First-principles data

compound & system & functional & remark & result \\
\hline
amorphous SiO2 with 4.1 OH per nm² & etch step (*O)2Si(OH)2 + HF(g) → (*O)2SiF(OH) + H2O(g) (HF replacing OH), at a site where one Si atom starts bonded to O at 1.60, O at 1.63, O at 1.64, O at 1.64 Å, 1.45 nm² cell & HSE06-D3(BJ)//r²SCAN+rVV10 & r2SCAN+rVV10 missed its lab check on barriers; one patch of a glass that a learned potential made; one site of one small amorphous model; the surface is metastable, as it has a lower form & intrinsic barrier from the adsorbed state 1.11 eV \\
Si(100)-(2×1), with one Cl on each dimer atom & etch step (*Si)SiCl3 + Br(g) → *Si• + SiBrCl3(g) (Br• breaking the last Si-Si back bond; once the site has reacted with 2 Cl2), 1.18 nm² cell & HSE06-D3(BJ)//r²SCAN+rVV10 with a CCSD(T) cluster correction & this method missed its lab check on barriers; a lower path may exist; includes the strain of a crowded layer; semilocal DFT tends to lower or remove radicals' barriers & intrinsic barrier from the adsorbed state 0.84 eV \\
Ge(001)-(2×1):H & reaction GeCl2(g) + H* → GeHCl2* (insertion in a surface bond) at a surface Ge atom, 2.56 nm² cell & HSE06-D3(BJ)//r²SCAN+rVV10 & not checked against measurements & forward reaction barrier from the adsorbed state 1.22 eV; transition-state energy relative to the separated reactants 0.34 eV; reverse barrier 1.65 eV; overall activation energy, largest rise from any state to a later one 1.22 eV \\
Ru(10-10) with 1.1 F per nm² on its terrace & etch step *RuF3 + *F → RuF4(g) (the Ru is an adatom, and takes F from the terrace), 0.92 nm² cell & rev-vdW-DF2//r²SCAN+rVV10 & not checked against measurements; a higher saddle may lie on the way; its electronic state is in doubt; r2SCAN+rVV10's magnetism here may be an artefact; the initial surface has a lower form & E$_{a}$ 0.07 eV \\